DFT results

HSE gives a W substitutional on Ta (W_Ta) (site 1 of 3) in Al3Ta5 (Cmmm) (site fraction 1/20) a density of states within about 0.4 eV of the Fermi level of 0.419 states/eV per atom. mTASK predicts that La3Au3Bi4 (I-43d) has a theoretical widest gap near the Fermi level of 0.639 eV and a theoretical gap between filled and empty levels of 0.639 eV.